DFT results

At the GGA-PBEsol level, a (110)-oriented surface of BaPbSO6 in F-43m, #216 (5.9 Å thick film) (remark: doubtful: the cells may differ in a second way, such as a distortion that only some of them made, so their differences needn't come from the stated change) shows a density of states N(E) averaged over approximately EF ± 0.2 eV of 1.311 states/eV per atom.
At the GGA-PBE level, a (110)-oriented surface of Al2MnCu in P4/mmm, #123 (8.0 Å thick film) shows a density of states N(E) averaged over approximately EF ± 0.2 eV of 0.559 states/eV per atom, a spin polarization near EF of -16.63 % and a largest atomic spin magnetic moment of 3.063 μB.
According to r²SCAN, Si3C in Imm2, #44 has a density of states N(E) averaged over approximately EF ± 0.2 eV of 0.085 states/eV per atom.
At the DFT-LDA level, PdAuSn6Bi2 in P2 (remark: doubtful) shows a density of states N(E) averaged over approximately EF ± 0.2 eV of 0.383 states/eV per atom.
According to GGA-PBE, Co3Ag in I4/mmm, #139 has a density of states N(E) averaged over approximately EF ± 0.2 eV of 1.336 states/eV per atom, a mean magnitude of the group velocity on the Fermi surface of 2.535 10⁵ m/s, a spin polarization near EF of -77.52 % and a largest atomic spin magnetic moment of 1.785 μB.
At the r²SCAN level, a (010)-oriented surface of AlBNP in Cm, #8 (4.6 Å thick film) shows a density of states N(E) averaged over approximately EF ± 0.2 eV of 0.298 states/eV per atom.
At the revPBE level, a (100) slab of HfTiSi2 (thickness t ≈ 7 Å (ordered-cell indices), Ta substitution at the outermost Ti sites) shows a density of states N(E) averaged over approximately EF ± 0.2 eV of 0.609 states/eV per atom.
According to GGA-PBEsol, a (111) slab of Ag3In (~10 Å thick, outermost In replaced by Bi) (remark: doubtful) has a density of states N(E) averaged over approximately EF ± 0.2 eV of 0.318 states/eV per atom.
According to GGA-PBE, Fe3Ni2 in R-3m, #166 has a density of states N(E) averaged over approximately EF ± 0.2 eV of 1.147 states/eV per atom, a spin polarization near EF of -69.71 % and a largest atomic spin magnetic moment of 2.712 μB. Experimentally, Fe0.6Ni0.4 (alloy, Fm-3m) has an ordered moment of 2.44 μB (polycrystal, for Fe, 298 K, disordered, neutron scattering).
According to r²SCAN, a (101)-oriented surface of MoCo in P4/mmm, #123 (4.3 Å thick film) has a density of states N(E) averaged over approximately EF ± 0.2 eV of 1.230 states/eV per atom.
According to DFT-LDA, indium(III) phosphide in P63/mmc, #194 has a density of states N(E) averaged over approximately EF ± 0.2 eV of 0.385 states/eV per atom and a mean magnitude of the group velocity on the Fermi surface of 6.809 10⁵ m/s.
At the optB88-vdW level, a (101) film of BaCu2As2 (about 8 Å thick (on the ordered crystal's own axes)) shows a density of states N(E) averaged over approximately EF ± 0.2 eV of 0.464 states/eV per atom.